Formula	Space group	Case	Method	Result
BaPbHgO2Cl2	Cm	on the lattice of BaPbHgO2Br2	HSE06	calculated smallest direct gap 4.300 eV
Nb₂Mo₂S₇Se	P3m1	-	r2SCAN+D3(BJ)	density of states within about 0.4 eV of the Fermi level 0.360 states/eV per atom